Calculated properties

With PBEsol on HSE06 geometries, we obtain for Y on Al's site next to Zn on Al's site in α-Al2O3 (space group R-3c) (charge +2, spin 3/2, about C1 symmetry) (remark: the ground state is unsure) a total spin population on the Al atoms of -0.03 electrons, a total spin population on the O atoms of 2.94 electrons, a total spin population on the Y atoms of 0.02 electrons and a total spin population on the Zn atoms of 0.07 electrons.

With DD-PBE0 on HSE06 geometries, we obtain for the hafnium–vacancy complex (Hf_Al–V_N) in w-AlN (defect charge 0, total spin 1, approximate point group Cs) a total spin population on the Al atoms of 0.84 electrons, a total spin population on the Hf atoms of 0.68 electrons and a total spin population on the N atoms of 0.48 electrons.